Relaxed structures from a DFT study of interstitial O near the interface of HfO2 on Si(001)

They can include metastable forms and reference structures, such as a clean host or a free molecule. Learned potentials proposed many of the starting structures, and made any amorphous part.

A periodic cell (H8Hf78O181Si208), relaxed in HSE06:
475
Lattice="10.8885 10.8885 0 -10.8885 10.8885 0 -0.3885 -0.5417 31.6355" pbc="T T T"
O 1.336 9.353 0.198
O 1.337 20.24 0.18
O 1.179 4.131 0.315
O 1.154 15.007 0.331
Si -3.248 8.391 0.399
Si 7.637 8.376 0.417
Si 0.166 10.482 0.415
Si -5.524 10.707 0.449
Si 0.166 21.367 0.405
Si 5.355 10.691 0.461
Si 2.398 3.067 0.567
Si 2.37 13.939 0.576
Si -0.03 5.177 0.669
Si 2.39 8.219 0.721
Si 7.444 14.088 0.749
Si -5.061 15.848 0.75
Si 5.843 15.899 0.724
Si -0.036 16.074 0.664
Si 2.391 19.107 0.712
Si -3.452 14.063 0.778
Si 1.23 1.307 1.693
Si -1.561 9.484 1.703
Si 9.328 9.484 1.703
Si 1.22 12.192 1.716
Si 6.531 12.235 1.843
Si 3.968 4.097 1.946
Si -4.178 6.804 1.925
Si 6.691 6.787 1.916
Si -6.963 9.502 1.896
Si 3.921 9.497 1.914
Si -4.36 12.218 1.871
Si -1.595 14.92 1.948
Si 3.971 15.001 1.905
Si -1.594 4.03 1.952
Si 1.131 6.74 1.981
Si 1.13 17.633 1.976
Si -2.873 10.868 3.129
Si 8.011 10.877 3.114
Si -0.164 2.602 3.159
Si -5.604 8.128 3.245
Si -0.263 8.155 3.212
Si -8.342 10.903 3.192
Si 2.544 10.903 3.205
Si -0.171 13.494 3.167
Si -0.265 19.043 3.211
Si 2.583 5.44 3.285
Si -2.834 5.478 3.321
Si 5.281 8.118 3.25
Si -5.676 13.543 3.303
Si 5.213 13.562 3.275
Si 2.589 16.329 3.27
Si -2.847 16.357 3.318
Si 1.19 4.013 4.538
Si -4.222 9.517 4.539
Si 1.152 9.519 4.533
Si 6.668 9.519 4.529
Si 9.352 12.191 4.548
Si 1.194 14.907 4.532
Si 1.153 20.409 4.527
Si 3.907 6.801 4.637
Si -7.02 12.203 4.643
Si -1.539 12.192 4.557
Si 3.876 12.217 4.63
Si -4.267 14.948 4.587
Si 6.624 14.954 4.576
Si 3.909 17.693 4.627
Si -1.502 6.81 4.672
Si -1.509 17.695 4.664
Si -0.128 5.398 5.936
Si 2.514 8.167 5.93
Si -5.598 10.845 5.928
Si -0.192 10.85 5.934
Si 10.696 10.849 5.93
Si 5.292 10.851 5.917
Si -2.89 13.575 5.918
Si 8 13.578 5.908
Si -0.129 16.287 5.93
Si 2.516 19.056 5.924
Si 2.519 2.695 5.964
Si 5.264 5.412 5.963
Si -2.904 8.171 5.957
Si 7.983 8.173 5.951
Si 2.523 13.588 5.958
Si 5.266 16.303 5.955
Si 1.157 1.329 7.292
Si -1.523 4.051 7.265
Si 3.897 4.053 7.318
Si -4.26 6.793 7.29
Si 1.203 6.77 7.31
Si 6.63 6.796 7.289
Si -6.98 9.498 7.274
Si -1.54 9.505 7.321
Si 3.91 9.504 7.268
Si 9.349 9.504 7.318
Si -4.252 12.218 7.293
Si 1.162 12.22 7.288
Si 6.64 12.219 7.285
Si -1.521 14.94 7.265
Si 3.899 14.945 7.314
Si 1.202 17.661 7.306
Si -0.183 2.701 8.647
Si -2.877 5.427 8.61
Si -5.637 8.133 8.644
Si 5.251 8.137 8.64
Si -8.341 10.863 8.618
Si 2.55 10.865 8.615
Si -0.18 13.589 8.645
Si -2.876 16.317 8.609
Si 2.555 5.419 8.69
Si -0.18 8.127 8.661
Si -2.903 10.863 8.678
Si 7.986 10.865 8.674
Si -5.616 13.573 8.659
Si 5.274 13.574 8.654
Si 2.555 16.309 8.686
Si -0.179 19.016 8.66
Si -1.532 1.353 10.01
Si 1.175 4.043 10.028
Si -4.233 4.081 9.966
Si -6.957 6.776 10.035
Si -1.538 6.754 10.015
Si 3.932 6.779 10.032
Si -9.679 9.5 9.982
Si -4.291 9.49 10.014
Si 1.211 9.501 9.978
Si 6.597 9.492 10.011
Si -7.006 12.208 10.001
Si -1.529 12.241 10.009
Si 3.885 12.209 9.997
Si 1.177 14.932 10.026
Si -4.233 14.972 9.966
Si -1.537 17.643 10.014
Si -0.136 -0.008 11.328
Si -2.878 2.752 11.339
Si -2.945 8.088 11.349
Si 7.942 8.089 11.346
Si -0.134 10.878 11.326
Si -2.875 13.641 11.336
Si 2.537 2.673 11.384
Si -5.584 5.395 11.37
Si -0.171 5.41 11.397
Si 5.301 5.396 11.367
Si -8.329 8.151 11.36
Si 2.558 8.152 11.358
Si -5.665 10.852 11.372
Si 5.222 10.852 11.37
Si 2.539 13.561 11.381
Si -0.17 16.298 11.395
Si -1.535 9.491 12.572
Si 9.349 9.492 12.569
Si -4.309 12.316 12.61
Si 6.576 12.314 12.612
Si 3.932 4.028 12.705
Si 1.24 6.768 12.71
Si 3.935 14.914 12.703
Si 1.239 17.654 12.711
Si 1.189 1.322 12.78
Si -1.528 4.059 12.781
Si -4.264 6.729 12.792
Si 6.622 6.73 12.787
Si -7.009 9.486 12.778
Si 3.878 9.486 12.777
Si 1.192 12.208 12.776
Si -1.527 14.947 12.78
Si -2.9 10.934 13.79
Si 7.982 10.93 13.791
Si -0.199 8.148 13.941
Si -0.201 19.038 13.934
Si 2.64 5.407 14.077
Si -5.667 8.086 14.126
Si 5.217 8.083 14.123
Si -5.621 13.584 14.112
Si -0.128 13.61 14.149
Si 5.264 13.58 14.116
Si 2.645 16.292 14.074
Si -0.132 2.724 14.154
Si -2.893 5.372 14.191
Si -8.35 10.858 14.178
Si 2.538 10.857 14.179
Si -2.897 16.261 14.184
Si -4.208 9.599 15.133
Si 6.672 9.594 15.133
Si -1.652 1.317 15.281
Si -1.645 12.207 15.283
Si -1.42 6.77 15.391
Si -9.775 9.419 15.406
Si 1.116 9.419 15.412
Si -1.429 17.662 15.379
Si 1.301 4.093 15.497
Si -6.927 12.195 15.537
Si 3.957 12.19 15.544
Si 1.308 14.974 15.491
Si -4.299 4.023 15.576
Si -6.968 6.717 15.606
Si 3.92 6.716 15.608
Si -4.3 14.917 15.576
Si 8.105 8.347 16.415
Si -2.77 8.354 16.413
Si 10.318 10.596 16.543
Si 1.985 7.614 16.63
Si -0.563 10.6 16.553
Si 1.98 18.499 16.619
Si 0.33 5.866 16.702
Si -5.333 10.886 16.726
Si 5.545 10.872 16.732
Si -3.208 13.189 16.749
Si 0.328 16.753 16.668
Si 7.672 13.178 16.753
Si 2.907 2.963 16.865
Si 2.909 13.85 16.876
Si 5.136 5.2 17.083
Si 5.14 16.09 17.078
O -1.707 9.488 17.193
O 9.17 9.487 17.181
O -3.903 7.662 17.307
O 6.975 7.654 17.31
O -4.252 12.01 17.291
O 6.626 11.999 17.294
O 4.026 4.015 17.538
O 4.033 14.902 17.54
H -2.523 2.832 17.946
O -5.877 9.915 17.945
O 4.997 9.899 17.949
H -2.512 13.733 17.94
O -0.301 0.412 18.007
H 2.194 8.044 18.03
O -0.293 11.304 18.018
H 2.17 18.918 18.025
O 2.336 2.316 18.249
O -0.034 5.423 18.21
O -0.04 16.3 18.172
O 2.358 13.214 18.279
O -5.16 5.76 18.498
O 5.722 5.754 18.507
Hf -4.911 8.013 19.002
Hf 5.976 7.995 19.019
Hf -1.651 10.225 19.312
Hf 9.222 10.229 19.295
Hf 0.993 1.404 19.442
O -3.162 8.976 19.394
O 7.721 8.968 19.389
O -6.971 7.929 19.538
O -9.202 10.313 19.531
O 1.675 10.298 19.544
Hf 1.008 12.28 19.458
O 3.911 7.889 19.58
Hf -7.196 10.032 19.697
Hf 3.685 9.993 19.707
O -0.317 2.842 19.773
O -0.294 13.735 19.787
O -2.319 17.031 19.826
O -2.315 6.136 19.854
O -2.788 11.786 19.883
O 8.079 11.78 19.883
O -6.549 11.973 19.929
O 4.321 11.956 19.94
Hf -0.784 15.758 19.918
Hf -0.772 4.854 19.96
O -4.908 13.904 20.046
O 5.962 13.899 20.056
Hf -6.946 14.072 20.214
Hf 3.936 14.06 20.185
O -0.776 19.643 20.292
Hf -4.059 4.953 20.443
O -0.784 8.755 20.352
O 2.479 15.476 20.416
Hf -4.056 15.848 20.442
O 2.485 4.576 20.487
O -2.385 3.771 20.647
O 5.499 9.73 20.608
O -5.383 9.752 20.608
O -2.369 14.664 20.631
O -4.381 7.121 20.706
O 6.518 7.118 20.724
O -0.399 0.383 20.761
O -0.396 11.272 20.77
Hf -4.632 11.811 20.773
Hf 6.24 11.782 20.777
O 2.091 1.991 21.044
O 4.808 15.969 21.026
O 4.818 5.057 21.051
O 2.073 12.865 21.085
Hf 3.342 17.548 21.092
Hf 3.344 6.619 21.15
Hf -2.533 7.839 21.152
Hf -2.512 18.745 21.161
Hf -1.684 2.004 21.373
Hf -1.654 12.912 21.35
O 0.339 5.284 21.541
Hf -10.026 9.596 21.46
Hf 0.875 9.595 21.488
O 0.341 16.176 21.497
O 1.52 18.55 21.533
O 1.526 7.653 21.591
O 2.965 10.045 21.621
O -7.928 10.087 21.622
O -3.244 9.878 21.89
O 7.643 9.862 21.868
O -3.533 12.82 22.181
O 7.317 12.805 22.197
O -6.841 13.77 22.233
O 3.948 13.848 22.217
Hf 1.679 14.78 22.195
Hf 1.655 3.819 22.277
O -6.454 7.683 22.298
O 4.435 7.651 22.346
O -1.734 6.403 22.425
O -1.735 17.241 22.394
O -0.23 2.827 22.548
O -3.988 4.943 22.492
O -3.973 15.833 22.479
O -5.627 11.372 22.636
O 5.227 11.369 22.62
O -0.148 13.655 22.574
Hf -5.189 9.135 22.743
Hf -7.686 11.772 22.736
Hf 5.707 9.1 22.768
Hf 3.197 11.729 22.759
O -0.685 19.632 22.828
O 3.039 5.423 22.943
O -0.608 8.798 22.943
O 2.993 16.403 22.862
Hf 0.178 6.776 23.012
Hf 0.157 17.675 22.97
O 7.438 7.943 23.227
O -3.477 7.96 23.232
O -9.794 10.667 23.248
O 1.152 10.8 23.203
Hf -5.853 15.409 23.222
Hf 4.984 15.486 23.179
O -1.692 11.63 23.443
O 9.246 11.643 23.394
O 2.036 2.274 23.663
Hf -2.276 9.7 23.735
Hf 8.635 9.746 23.708
O 2.016 13.291 23.768
Hf -3.033 6.006 24.032
O 0.867 15.962 24.036
Hf -3.026 16.887 24.013
Hf 0.211 1.493 24.079
O 0.857 5.037 24.064
Hf 0.099 12.326 24.131
Hf 6.781 12.347 24.118
Hf -4.066 12.366 24.099
O 5.783 14.051 24.343
O 1.618 18.686 24.298
O 1.65 7.695 24.367
O -4.212 10.344 24.426
O 3.396 10.32 24.395
O 6.707 10.331 24.351
O -4.881 14.108 24.355
O 5.784 5.935 24.53
O -5.094 5.981 24.523
O -7.559 10.67 24.488
O 3.083 12.815 24.568
O -5.92 8.585 24.741
O -0.954 6.636 24.848
O 5.122 8.499 24.788
O -0.939 17.542 24.823
Hf 2.585 16.98 24.924
Hf 2.612 5.948 24.969
O 3.695 15.325 24.979
O 3.699 4.223 25.103
O -2.379 4.405 25.245
O -2.307 15.288 25.216
Hf 1.71 9.533 25.286
Hf -9.215 9.618 25.259
O 0.249 2.86 25.546
O 5.257 12.079 25.644
O -5.709 12.227 25.626
O 0.269 13.729 25.553
O -2.01 9.613 25.72
O 8.85 9.594 25.704
Hf -0.389 4.79 25.783
O -3.215 7.074 25.831
O -10.152 11.309 25.783
O 0.772 11.263 25.768
O -2.864 12.395 25.781
O 7.989 12.398 25.771
Hf -0.35 15.688 25.763
Hf 4.807 10.169 25.907
Hf -6.077 10.273 25.887
O -3.196 17.894 25.852
Hf 5.723 7.162 26.135
Hf -5.196 7.257 26.099
Hf 4.307 13.824 26.059
Hf -6.492 13.866 26.438
O 3.666 6.812 26.489
O -7.227 6.867 26.483
O 1.432 16.574 26.53
O 1.412 5.633 26.565
Hf -1.453 7.764 26.586
Hf -1.442 18.657 26.562
O 0.372 8.685 26.748
O 0.368 19.621 26.706
O -7.816 9.516 26.769
O 3.068 9.481 26.812
Hf -3.111 3.246 26.906
Hf -3.05 14.164 26.88
O -4.922 15.047 26.908
O -4.656 9.17 27.045
O 5.842 14.848 26.958
O 6.252 9.139 27.086
Hf -2.832 10.744 27.337
Hf 0.487 1.823 27.366
O 2.525 2.681 27.361
O -1.104 3.374 27.371
Hf 8.03 10.713 27.353
Hf 0.544 12.697 27.376
O 2.627 13.584 27.351
O -1.069 14.271 27.369
O -0.991 5.981 27.52
O -0.953 16.868 27.505
O -1.038 0.475 27.863
O -6.356 11.19 27.947
O -1.015 11.38 27.859
O 4.527 11.18 27.991
O -4.766 6.683 28.095
Hf 2.362 6.654 28.133
O 7.166 12.53 28.085
O -3.734 12.566 28.052
Hf 2.379 17.531 28.126
O 6.148 6.682 28.155
O -1.947 8.903 28.221
O 8.956 8.882 28.214
O 1.471 11.094 28.544
O -9.428 11.098 28.551
O -3.067 4.31 28.735
O 3.693 5.255 28.682
Hf -0.029 9.709 28.704
O 3.718 16.146 28.684
Hf -0.04 20.6 28.695
Hf -7.745 9.921 28.787
O -6.125 13.804 28.779
O -3.041 15.182 28.752
Hf -5.06 4.819 28.917
Hf 3.161 9.926 28.855
Hf -5.006 15.726 28.912
Hf -0.784 4.616 29.03
O -9.222 8.443 28.973
O 1.662 8.452 29.016
Hf -0.718 15.505 29.022
O 0.544 2.97 29.096
O 0.605 13.849 29.067
Hf 2.512 3.608 29.175
O 1.219 5.357 29.195
O -6.505 8.423 29.238
Hf -4.527 8.431 29.164
O 4.369 8.389 29.241
Hf 6.353 8.442 29.206
O -3.938 10.399 29.181
O 6.984 10.373 29.226
O 4.81 13.816 29.188
Hf 2.605 14.457 29.179
O 1.26 16.224 29.185
Hf -5.213 12.017 29.288
Hf 5.676 12.015 29.322
O -3.379 7.392 30.508
O 7.488 7.354 30.531
O -0.64 10.245 30.527
O 10.24 10.24 30.521
O 4.427 10.798 30.666
O -6.428 10.855 30.663
O -5.461 5.029 30.845
O 2.696 13.247 30.776
O -8.117 13.326 30.772
O -5.516 15.719 30.824
O -1.11 5.091 30.925
H -3.627 13.187 30.934
H 7.338 13.2 30.928
O -1.09 15.988 30.907
H 2.659 7.007 31.202
H 2.657 17.892 31.194
O -4.807 9.012 31.621
O 6.073 8.994 31.631

A periodic cell (H8Hf78O181Si208, charge -2), relaxed in HSE06:
475
Lattice="10.8885 10.8885 0 -10.8885 10.8885 0 -0.3885 -0.5417 31.6355" pbc="T T T"
O 6.487 9.576 0.043
O -4.321 9.658 0.065
O 1.385 20.27 0.133
O 1.375 9.428 0.222
O 1.32 15.164 0.16
Si 0.176 21.359 0.343
O 1.186 4.163 0.353
Si -3.234 8.418 0.422
Si 7.648 8.392 0.379
Si 0.148 10.494 0.442
Si 5.397 10.735 0.521
Si 2.399 3.079 0.557
Si -5.378 10.843 0.56
Si 2.389 13.941 0.62
Si 0.01 16.114 0.607
Si -0.018 5.215 0.693
Si 2.405 8.261 0.729
Si -5.018 15.832 0.729
Si 5.798 15.902 0.74
Si 2.452 19.159 0.678
Si -3.371 14.074 0.797
Si 7.432 14.11 0.769
Si 1.226 1.31 1.657
Si 9.355 9.48 1.675
Si 1.188 12.224 1.742
Si -1.533 9.469 1.751
Si 4.005 4.083 1.929
Si -4.188 6.816 1.917
Si 6.715 6.791 1.884
Si 3.946 9.516 1.931
Si -6.91 9.566 1.87
Si 6.57 12.253 1.9
Si -1.512 14.938 1.943
Si 1.173 17.672 1.936
Si -1.588 4.048 1.952
Si 1.162 6.767 1.995
Si -4.239 12.277 2.002
Si 3.979 14.989 1.961
Si -0.155 2.604 3.141
Si 8.057 10.873 3.119
Si 5.307 8.115 3.242
Si -5.601 8.156 3.237
Si -0.235 8.153 3.246
Si -8.33 10.922 3.169
Si -2.807 10.865 3.201
Si 2.552 10.921 3.207
Si -0.16 13.513 3.216
Si -0.236 19.054 3.192
Si 2.621 5.44 3.269
Si -2.84 5.488 3.317
Si -5.645 13.575 3.341
Si 5.233 13.56 3.321
Si -2.804 16.377 3.291
Si 2.587 16.35 3.272
Si 1.208 4.017 4.515
Si 6.691 9.518 4.522
Si 1.175 20.422 4.512
Si 3.935 6.801 4.634
Si -4.207 9.517 4.554
Si 1.173 9.532 4.551
Si -7.009 12.212 4.636
Si -1.498 12.196 4.615
Si 3.883 12.215 4.65
Si 9.38 12.194 4.551
Si 1.212 14.926 4.554
Si -4.228 14.98 4.594
Si 6.638 14.967 4.595
Si 3.922 17.71 4.621
Si -1.497 6.805 4.677
Si -1.485 17.711 4.653
Si -0.116 5.388 5.926
Si 2.537 8.164 5.929
Si 8.004 8.178 5.948
Si -5.594 10.848 5.927
Si 5.308 10.841 5.916
Si 10.72 10.851 5.928
Si -2.878 13.584 5.934
Si 8.016 13.575 5.908
Si -0.123 16.299 5.938
Si 2.524 19.064 5.919
Si 2.53 2.702 5.954
Si 5.292 5.425 5.971
Si -2.895 8.167 5.965
Si -0.158 10.851 5.974
Si 2.538 13.597 5.971
Si 5.271 16.316 5.958
Si 1.175 1.333 7.286
Si -1.508 4.044 7.264
Si 3.911 4.053 7.31
Si -4.251 6.794 7.295
Si 1.211 6.765 7.302
Si 6.651 6.806 7.295
Si -6.972 9.497 7.274
Si -1.531 9.5 7.33
Si 3.929 9.498 7.272
Si 9.366 9.509 7.313
Si -4.248 12.218 7.295
Si 1.188 12.228 7.311
Si 6.651 12.217 7.282
Si -1.508 14.945 7.276
Si 3.913 14.952 7.318
Si 1.212 17.668 7.306
Si -0.174 2.69 8.644
Si -2.87 5.419 8.604
Si -5.632 8.129 8.645
Si 5.266 8.135 8.647
Si -8.333 10.862 8.613
Si 2.571 10.861 8.621
Si 5.284 13.571 8.649
Si -2.866 16.318 8.615
Si 2.561 5.411 8.683
Si -0.174 8.114 8.661
Si -2.901 10.857 8.68
Si 7.996 10.861 8.67
Si -5.616 13.567 8.66
Si -0.169 13.591 8.655
Si 2.561 16.309 8.685
Si -0.172 19.017 8.659
Si -1.523 1.344 10.007
Si 1.179 4.032 10.024
Si -4.225 4.075 9.96
Si -1.538 6.743 10.014
Si -6.951 6.77 10.033
Si 3.937 6.77 10.024
Si -9.675 9.503 9.975
Si -4.291 9.482 10.018
Si 1.217 9.494 9.968
Si 6.61 9.491 10.014
Si -7.001 12.197 10.004
Si -1.524 12.233 10.004
Si 3.901 12.207 10
Si 1.186 14.934 10.031
Si -4.229 14.965 9.96
Si -1.527 17.644 10.016
Si -0.141 -0.025 11.331
Si -2.875 2.74 11.327
Si 2.557 8.141 11.344
Si 7.951 8.085 11.35
Si -8.328 8.15 11.344
Si -0.129 10.867 11.319
Si -2.876 13.627 11.325
Si 2.532 2.653 11.381
Si -5.58 5.383 11.365
Si -0.181 5.388 11.391
Si 5.304 5.387 11.36
Si -2.947 8.076 11.352
Si -5.671 10.832 11.379
Si 5.232 10.847 11.37
Si 2.548 13.556 11.379
Si -0.165 16.296 11.397
Si -1.533 9.481 12.566
Si 9.351 9.48 12.589
Si -4.304 12.294 12.6
Si 6.59 12.306 12.607
Si 3.933 4.011 12.685
Si 1.228 6.754 12.686
Si 3.944 14.903 12.704
Si 1.242 17.669 12.698
Si 1.183 1.3 12.781
Si -1.542 4.039 12.782
Si -4.27 6.715 12.796
Si 6.625 6.721 12.778
Si -7.02 9.463 12.787
Si 3.877 9.474 12.757
Si 1.197 12.196 12.766
Si -1.529 14.933 12.762
Si -2.898 10.917 13.792
Si 7.977 10.92 13.805
Si -0.205 8.128 13.93
Si 2.62 5.384 14.036
Si 2.651 16.311 14.041
Si -0.196 19.024 13.956
Si -0.158 2.689 14.147
Si -5.68 8.059 14.139
Si 5.213 8.077 14.103
Si -5.628 13.555 14.086
Si -0.129 13.6 14.129
Si 5.276 13.558 14.109
Si -2.91 5.35 14.198
Si -8.378 10.817 14.187
Si 2.546 10.842 14.166
Si -2.894 16.243 14.167
Si -4.213 9.575 15.128
Si 6.657 9.581 15.135
Si -1.651 1.278 15.309
Si -1.637 12.196 15.28
Si 1.278 4.071 15.45
Si -1.438 6.758 15.382
Si 1.118 9.399 15.389
Si 1.312 14.993 15.424
Si -1.423 17.624 15.376
Si 3.898 6.696 15.549
Si -9.805 9.402 15.463
Si -6.941 12.164 15.501
Si 3.983 12.157 15.526
Si -4.305 14.89 15.536
Si -4.315 4 15.594
Si -6.982 6.686 15.629
Si -2.786 8.336 16.429
Si 8.076 8.29 16.386
Si -0.563 10.567 16.533
Si 1.987 7.596 16.608
Si 10.248 10.535 16.625
Si 1.963 18.463 16.645
Si 0.332 5.851 16.662
Si -5.343 10.875 16.704
Si -3.214 13.18 16.735
Si 0.316 16.704 16.692
Si 2.857 2.912 16.806
Si 5.547 10.838 16.772
Si 7.673 13.159 16.761
Si 2.88 13.827 16.773
Si 5.08 5.148 16.991
O 6.884 7.506 17.126
Si 5.11 16.04 17.123
O 9.109 9.411 17.176
O -1.715 9.468 17.167
O -4.265 12.005 17.257
O 6.62 11.988 17.286
O 3.972 3.975 17.429
O -3.902 7.662 17.352
O 3.985 14.841 17.566
H -2.527 2.826 17.948
O -5.882 9.916 17.922
H -2.534 13.728 17.931
H 2.228 8.009 18.009
O 5.031 9.855 17.99
O -0.266 11.236 17.996
O 2.109 13.119 17.986
H 2.182 18.864 18.049
O -0.423 0.361 18.076
O 2.274 2.262 18.171
O -0.017 5.401 18.164
O -0.059 16.2 18.168
O 5.614 5.695 18.431
O -5.165 5.711 18.528
Hf 5.905 7.843 18.863
Hf -4.871 8.039 19.077
O 7.616 8.81 19.234
Hf -1.598 10.231 19.312
Hf 0.958 1.344 19.401
O -3.106 8.979 19.43
O -9.19 10.291 19.41
Hf 0.99 12.327 19.42
O -6.938 7.915 19.534
Hf 9.098 10.131 19.459
O 3.928 7.95 19.605
O -0.315 2.829 19.738
Hf -7.223 10.009 19.656
O 1.749 10.391 19.665
O -0.463 13.666 19.696
O -2.418 16.885 19.654
Hf 3.758 10.102 19.843
O 4.305 12.085 19.772
Hf -0.739 4.849 19.928
O -2.238 6.184 19.861
O -2.803 11.75 19.879
O 7.996 11.814 19.882
O -6.575 11.94 19.92
Hf -0.84 15.684 19.932
O -4.956 13.87 19.984
O 5.95 14 20.091
O -0.656 19.48 20.13
Hf -6.992 14.039 20.247
Hf 3.913 14.219 20.191
O -0.696 8.76 20.285
O 2.608 15.724 20.342
Hf -4.113 15.76 20.404
O 2.433 4.531 20.469
Hf -4.003 5.009 20.48
O -2.365 3.796 20.584
O 6.42 6.992 20.588
O -5.374 9.725 20.567
Hf -4.654 11.757 20.743
O -2.421 14.639 20.726
O -0.367 0.364 20.755
O -4.3 7.139 20.755
O 5.533 9.951 20.842
O -0.368 11.269 20.799
Hf 6.147 11.991 20.797
O 2.061 13.265 20.773
O -8.81 12.86 21.014
Hf -2.607 18.589 20.998
O 4.761 5.023 21.051
O 4.903 16.037 21.124
Hf 3.351 17.553 21.093
Hf 3.363 6.666 21.164
Hf -2.409 7.874 21.184
Hf -1.683 1.995 21.299
Hf -10.079 9.513 21.389
O 8.41 9.726 21.402
Hf -1.693 12.872 21.38
O 0.395 16.096 21.433
O 0.321 5.285 21.538
Hf 0.954 9.611 21.537
O 1.559 18.496 21.528
O 1.504 7.63 21.608
O -7.993 10.056 21.556
O 3.025 9.893 21.738
O -3.286 9.911 21.913
O -3.623 12.802 22.162
O 7.363 12.908 22.154
Hf 1.684 14.707 22.222
O -1.701 17.142 22.23
Hf 1.619 3.807 22.264
O -6.413 7.693 22.32
O -6.856 13.743 22.254
O 3.852 14.074 22.267
O -1.765 6.327 22.44
O 4.363 7.693 22.415
O -0.253 2.834 22.528
O 4.95 11.742 22.544
O -0.203 13.664 22.517
O -4.043 15.823 22.46
O -3.925 4.918 22.557
O -5.685 11.333 22.609
Hf -5.18 9.114 22.75
Hf -7.764 11.733 22.693
O -0.819 8.678 22.763
O 3.003 5.425 22.93
Hf 4.813 9.585 22.899
O 3.048 16.406 22.932
Hf 0.166 17.61 22.892
O -0.476 19.582 22.877
Hf 0.14 6.769 22.995
O 7.562 7.903 23.02
O -9.814 10.697 23.209
Hf -5.904 15.425 23.233
Hf 5.073 15.509 23.199
O -3.469 7.986 23.29
Hf 8.592 9.611 23.413
O -1.685 11.673 23.389
O 9.203 11.656 23.352
O 0.893 10.437 23.466
O 6.761 10.42 23.455
O 1.997 2.258 23.648
O 1.973 13.123 23.598
Hf -2.27 9.769 23.708
Hf 3.869 12.682 23.901
Hf -3.097 16.956 23.89
Hf -4.214 12.371 24.039
O 0.842 15.905 24.014
Hf 0.149 1.509 24.08
O 0.825 5.069 24.074
Hf -3.037 6.063 24.056
Hf 0.205 12.317 24.061
Hf 7.187 12.296 24.107
O 5.726 13.751 24.162
O 1.649 18.567 24.328
O 1.613 7.737 24.375
O -7.591 10.554 24.396
O 3.478 10.61 24.401
O -4.894 14.16 24.432
O 5.641 6.052 24.459
O -4.279 10.358 24.461
O -5.141 5.931 24.584
O -1.019 17.518 24.711
O -5.912 8.516 24.772
Hf 2.583 5.988 24.944
O -0.993 6.696 24.859
O 5.055 8.812 24.878
Hf 2.564 16.846 24.893
O 3.623 4.235 25.093
Hf -9.31 9.588 25.092
O 3.605 15.035 25.102
O -2.42 15.318 25.124
O -2.39 4.491 25.265
Hf 1.599 9.59 25.306
O 0.226 2.906 25.54
O 8.69 9.622 25.497
O -5.882 12.22 25.515
O 0.172 13.726 25.518
O -2.5 1.795 25.706
O -2.079 9.63 25.705
O -2.984 12.397 25.714
Hf -0.481 15.678 25.686
O -3.304 17.945 25.738
Hf -0.406 4.832 25.789
Hf -6.124 10.242 25.815
O -10.132 11.338 25.755
O 6.395 11.33 25.801
O -3.287 7.052 25.924
O 0.777 11.359 25.864
O 4.063 12.5 25.963
Hf 5.636 7.317 26.075
Hf 4.684 10.434 26.145
Hf -5.266 7.217 26.161
Hf -6.603 13.849 26.401
Hf -1.544 18.715 26.4
O -7.287 6.719 26.509
O 3.609 6.893 26.468
O 1.308 16.489 26.494
O 1.388 5.682 26.564
Hf -1.527 7.794 26.588
O -7.881 9.414 26.632
O 0.254 19.676 26.575
O 0.29 8.767 26.718
Hf -3.211 14.184 26.709
Hf -3.095 3.32 26.915
O -4.986 4.22 26.95
O 2.931 9.562 26.905
Hf 4.027 14.216 26.895
O -5.056 15.064 26.889
O -4.752 9.166 27.08
Hf 7.877 10.759 27.145
O 6.121 9.122 27.165
Hf 0.399 1.834 27.329
O 2.435 2.702 27.337
Hf -2.952 10.777 27.283
O -1.239 14.317 27.278
O -1.113 3.477 27.391
Hf 0.329 12.748 27.379
O -1.105 16.916 27.401
O -1 6.048 27.549
O 2.192 13.674 27.698
O -1.111 0.477 27.777
O -6.489 11.199 27.894
O -1.158 11.386 27.871
O -3.867 12.618 27.961
O 7.181 12.6 28.032
Hf 2.17 17.404 28.042
Hf 2.303 6.711 28.114
O 6.034 6.724 28.112
O 8.855 8.887 28.069
O -4.96 6.75 28.222
O -2.048 8.914 28.222
O 4.481 11.173 28.154
O -9.516 11.081 28.507
Hf -7.911 9.846 28.559
O 3.436 15.875 28.559
Hf -0.195 20.61 28.576
O 3.623 5.313 28.689
Hf -0.148 9.734 28.724
O 1.32 11.132 28.651
O -6.257 13.84 28.742
O -3.162 15.239 28.698
O -3.064 4.386 28.832
O 1.57 19.25 28.818
Hf 3.019 9.973 28.91
O 4.934 13.822 28.912
Hf -5.151 15.774 28.852
Hf -4.996 4.868 28.97
O 1.538 8.464 29.026
Hf -1.117 15.579 28.965
O 0.493 2.987 29.102
Hf 2.453 3.623 29.148
Hf -0.777 4.678 29.056
O -3.986 10.478 29.143
O 1.188 5.393 29.204
Hf -4.583 8.535 29.211
Hf 6.254 8.485 29.173
O 6.959 10.412 29.175
Hf -5.337 12.044 29.226
O 0.125 13.883 29.215
O 0.961 16.319 29.237
O 4.266 8.456 29.33
O -6.517 8.719 29.444
Hf 5.742 12.036 29.363
Hf 2 14.55 29.492
O -3.444 7.402 30.528
O 7.454 7.394 30.482
O 10.197 10.18 30.468
O -0.736 10.214 30.575
O -8.165 13.348 30.747
O -5.648 4.966 30.849
O 4.494 10.909 30.776
O 2.67 13.17 30.803
O -5.514 15.684 30.803
O -6.166 11.187 30.894
H 7.293 13.203 30.94
O -1.2 16.001 30.934
O -1.104 5.149 30.964
H -3.53 13.146 30.983
H 2.654 7.046 31.203
H 2.708 17.92 31.166
